Computed values

AgAlO2 (space group P63/mmc) was studied in r2SCAN0, where its electronic dielectric constant equals 4.57, its minimum optical phonon frequency at q = 0 equals 42 cm^-1 and its highest phonon frequency at Γ with the non-analytical term correction equals 860 cm^-1.